First-principles data

(110)-oriented ordered Mg0.5Zn0.5SiP2 surface [I-4]
functional: band alignment (HSE06, as a correction to r2SCAN+rVV10)
remark: from the mean of two faces 0.5 eV apart
limiting barrier from CdTe by HSE06: 0.17 eV
barrier for holes from CdTe by HSE06 at the most stable face: 0.17 eV
barrier for electrons from CdTe by HSE06 at the most stable face: 0.25 eV

KPrSiSe4 [P21]
functional: DFT-HSE06
remark: 4f levels left out
computed band gap: 3.03 eV

(111)-oriented Zr4Ru7Ge6 surface [Im-3m]
functional: RPBE
adsorption energy of N by RPBE: -0.63 eV

(118)-oriented BaZnBi2 surface [I4/mmm]
functional: DFT-PBEsol
work function: 3.46 eV

alumotantite (AlTaO4), F_{i}
functional: r2SCAN, against HSE06's band edges
defect's donor level, below the conduction-band bottom: 2.44 eV
defect's acceptor level, above the valence-band top: 2.52 eV
defect's deepest level, from the nearer band edge: 2.44 eV

Al2BiAs [I-42d]
functional: r2SCAN+rVV10
density: 5.23 g/cm³
energy above competing phases: 44 meV/atom
cohesive energy: 3.53 eV/atom

K3Tl(TeO3)2 [P-3]
functional: DFT-r2SCAN
volume: 20.5 Å³/atom

Ti2Sn3O10 [Cmm2]
functional: DFT-r2SCAN
computed band gap: 2.34 eV

Hf6ON [R-3]
functional: DFT-r2SCAN
density: 13.25 g/cm³
energy above competing phases: 4 meV/atom
cohesive energy: 6.98 eV/atom
states at Fermi level: 0.36 per eV per atom

Tm4Zr3O12 [P-1]
functional: DFT-r2SCAN
density: 7.82 g/cm³
energy above competing phases: -29 meV/atom

EuYIn [P6_3/mmc]
functional: DFT-r2SCAN
bulk modulus: 43 GPa

ordered GaSb0.25P0.75 [Amm2]
functional: r2SCAN+rVV10
volume: 22.1 Å³/atom

LaGe3 [Cmcm]
functional: r2SCAN+rVV10
volume: 22.9 Å³/atom

CaTa11Si24 [C2]
functional: DFT-r2SCAN
density: 8.49 g/cm³
energy above competing phases: 82 meV/atom
cohesive energy: 5.98 eV/atom
states at Fermi level: 0.24 per eV per atom

BiZr2O2 [I4/mmm]
functional: r2SCAN+rVV10, harmonic
lowest optical phonon at Γ (negative if imaginary) by r2SCAN: 115 cm⁻¹
highest phonon at Γ without the LO shift by r2SCAN: 530 cm⁻¹
lowest phonon among the waves that double the cell (negative if imaginary) by r2SCAN: 70 cm⁻¹
most imaginary phonon (negative, or 0 if there is none) by r2SCAN: 0 cm⁻¹
top of the phonon spectrum by r2SCAN: 544 cm⁻¹
mean phonon frequency by r2SCAN: 259 cm⁻¹

Zn4O3S [I-42m], (102) surface
functional: r2SCAN+rVV10
ionization energy: 6.19 eV

monoclinic V2O3
functional: DFT-r2SCAN
shear modulus: 93 GPa
Young's modulus: 241 GPa
expt.: V2O3 (α-Al2O3 type (trigonal), R-3c): shear modulus = 80.18 GPa (single crystal, 273 K, Hill average, ultrasonic pulse)

1T-NbTe2 [P-3m1]
functional: r2SCAN+rVV10
density: 7.09 g/cm³
energy above competing phases: 33 meV/atom
cohesive energy: 4.44 eV/atom
states at Fermi level: 0.57 per eV per atom
expt.: NbTe2 (hexagonal): density = 7.6 g/cm³ (298 K)

In4Sn3O12 [P-1], Ag_{In}
functional: the study of a defect in DD-RSH-CAM (in r2SCAN's lattice)
defect's donor level by DD-RSH-CAM, below the conduction-band bottom: 1.98 eV
defect's acceptor level by DD-RSH-CAM, above the valence-band top: 2.18 eV
defect's deepest level by DD-RSH-CAM, from the nearer band edge: 1.85 eV

MnGaSi [I4/mmm]
functional: DFT-HSE06
computed band gap: 0.00 eV

Cu8Al15VO32 [C2/m]
functional: r2SCAN+U
energy of formation: -2.58 eV/atom

CaLaAgF6 [P3]
functional: PBE0
computed band gap: 6.12 eV

(100)-oriented Y3GaO6 surface [Cmc2_1]
functional: the study of adsorption in HSE06+D4 (starting from r2SCAN's structures)
adsorption energy of F by HSE06+D4: -0.19 eV

(01-12)-oriented V3MoO6 surface [R3]
functional: r2SCAN+U
surface energy: 1.39 J/m2